Computed values

HSE06 run on hexagonal La2O3 in P-3m1, Al on La's site, charge -1, spin 1/2, about Cs symmetry, nucleus: La with 7 O at 2.34 to 2.88 Å, 3.74 Å from the atom with the most spin (remark: hardly checked against measurements for such a metal; the cell is far too small for this state; the orbital term is left out, and may be large; the isotropic part lacks core polarization) finished: ¹³⁹La isotropic hyperfine coupling constant = 31.4 MHz, anisotropic ¹³⁹La hyperfine coupling constant b (A∥ = a + 2b) = 5.28 MHz